Pd<sub>3</sub>HgC (palladium mercury carbide) in Pm-3m by optB88-vdW (remark: doubtful: it includes the strain energy of another functional's geometry) → ΔE<sub>f</sub> 0.04 eV/atom
intermetallic Cu<sub>2</sub>PdSn in Fm-3m by SevenNet-l3i5 (machine-learned potential) → ΔE<sub>f</sub> -0.15 eV/atom